Computed values

1. Sn5Te6(110) surface (#12), 6.2 Å thick film: v2-sregTM near-Fermi-level density of states (DOS, window half-width ≈ 0.2 eV) 0.442 states/eV per atom
2. Sc5SbTe4(100) surface (#87), 9.2 Å thick film: hybrid DFT (HSE06) near-Fermi-level density of states (DOS, window half-width ≈ 0.2 eV) 0.489 states/eV per atom
3. BaCu2Si(100) surface (#59), 12.5 Å thick film: vdW-DF-cx (remark: doubtful) near-Fermi-level density of states (DOS, window half-width ≈ 0.2 eV) 0.360 states/eV per atom
4. ThCr2Si2-type NpFe2Ge2(100) surface, 4.0 Å thick film: DFT (LDA) near-Fermi-level density of states (DOS, window half-width ≈ 0.2 eV) 1.534 states/eV per atom, spin polarisation near the Fermi level 65.82 %, largest local spin magnetic moment μ_spin 1.718 μB
5. Fe2PdNi6, (001) film, about 7 Å thick (on the ordered crystal's own axes), with Pt for the outermost Ni: SOGGA near-Fermi-level density of states (DOS, window half-width ≈ 0.2 eV) 1.100 states/eV per atom, spin polarisation near the Fermi level -67.24 %, largest local spin magnetic moment μ_spin 2.931 μB
6. Ti2Cr2C3 (#12): DFT (PBEsol) near-Fermi-level density of states (DOS, window half-width ≈ 0.2 eV) 0.660 states/eV per atom
7. MnPt6Ni5 (P2/m), (001) surface, 12.9 Å film: hybrid DFT (HSE06) near-Fermi-level density of states (DOS, window half-width ≈ 0.2 eV) 0.278 states/eV per atom, spin polarisation near the Fermi level -4.00 %, largest local spin magnetic moment μ_spin 4.184 μB
8. Hf5Rh4Cu(110) surface (#123), 4.6 Å thick film: HISS (remark: doubtful) near-Fermi-level density of states (DOS, window half-width ≈ 0.2 eV) 0.555 states/eV per atom